Simulation summary

When the (011) surface plane of CaPd<sub>3</sub>P in Aea2 (outermost layer a half-occupied layer of Pd, subsurface Pd and PdP) is calculated with r²SCAN, the workfunction is 4.2 eV.
We ran r²SCAN on the (211) surface plane of SmCrB<sub>4</sub> in Pbam (outermost layer 2 B, subsurface SmCrB<sub>2</sub>) and found that its workfunction is 3.8 eV.
We ran r²SCAN on the (001) surface of BaNi2Ge2 in I4/mmm (ending in half a plane of Ba over Ge) and found that its workfunction is 1.3 eV.
When the (102) surface of Hf2MnZn in P4/mmm (ending in Hf over MnZn) is calculated with r²SCAN, the workfunction is 4.2 eV.
When the (011) surface plane of GaIrS in Pmn2<sub>1</sub> (outermost layer a half-occupied layer of Ga, subsurface S) is calculated with r²SCAN, the workfunction is 4.2 eV.
We ran r²SCAN on the (011) surface of YNiC2 in Amm2 (ending in Y over C) and found that its workfunction is 2.9 eV.
When the (110) surface of CaCu3Ru4O12 in Im-3 (ending in half a plane of O over 2 O and O) is calculated with r²SCAN, the workfunction is 5.9 eV.
We ran r²SCAN on the (100) surface plane of Co<sub>2</sub>GaAl in Fm-3m (outermost layer a half-occupied layer of GaAl, subsurface 2 Co) and found that its workfunction is 4.4 eV.
We ran r²SCAN on the (0001) surface of Cu3Cr8SnS16 in R3m (ending in half a plane of Cr over Sn) and found that its workfunction is 4.4 eV.
We ran r²SCAN on the (0001) surface plane of NdAuSb in P6<sub>3</sub>/mmc (outermost layer Au, subsurface Sb) and found that its workfunction is 5.5 eV.
When the (111) surface of Ca2Pd2Ge in Fdd2 (ending in CaPd over Ca) is calculated with r²SCAN, the workfunction is 3.0 eV.
When the (010) surface plane of Ca<sub>8</sub>Al<sub>3</sub> in P-1 (outermost layer Ca, subsurface Ca<sub>2</sub>Al) is calculated with r²SCAN, the workfunction is 2.7 eV.
We ran r²SCAN on the (021) surface plane of Ti<sub>4</sub>GaC<sub>2</sub> in Cmcm (outermost layer Ga, subsurface Ti and Ti) and found that its workfunction is 3.9 eV.
When the (001) surface plane of Pt<sub>2</sub>AuAl in P4/mmm (outermost layer Pt, subsurface Al) is calculated with r²SCAN, the workfunction is 5.4 eV.
We ran r²SCAN on the (111) surface plane of MnFeB<sub>2</sub> in Amm2 (outermost layer B, subsurface Fe) and found that its workfunction is 5.0 eV.
We ran r²SCAN on the (10-10) surface of HoCuSi in P63/mmc (ending in CuSi over CuSi) and found that its workfunction is 4.7 eV.
When the (001) surface plane of CaIr<sub>2</sub>ZnSi in P4/nmm (outermost layer Si, subsurface 2 Ir) is calculated with r²SCAN, the workfunction is 4.9 eV.
We ran r²SCAN on the (10-10) surface plane of titanium monosulfide in P-6m2 (outermost layer S, subsurface Ti) and found that its workfunction is 5.0 eV.
When the (110) surface plane of Mg<sub>2</sub>B<sub>24</sub>C in P-4n2 (outermost layer a half-occupied layer of B, subsurface 2 B) is calculated with r²SCAN, the workfunction is 5.8 eV.
We ran r²SCAN on the (10-14) surface of SrAuAl4Ge2 in R-3m (ending in Al over Al and Ge) and found that its workfunction is 3.9 eV.
We ran r²SCAN on the (110) surface plane of Cu<sub>2</sub>BeGeSe<sub>4</sub> in I-42m (outermost layer BeGeSe<sub>2</sub>, subsurface Se) and found that its workfunction is 5.6 eV.
We ran r²SCAN on the (10-11) surface of YNi3Al9 in R32 (ending in Al over Al and Ni) and found that its workfunction is 4.5 eV.
When the (101) surface plane of MgNbRu<sub>2</sub> in P4/mmm (outermost layer Mg, subsurface Ru) is calculated with r²SCAN, the workfunction is 3.8 eV.
We ran r²SCAN on the (310) surface plane of filled skutterudite UFe4P12 (P termination above 2 P, 2 Fe (out of UFe2), 2 P, P and P) and found that its workfunction is 5.0 eV.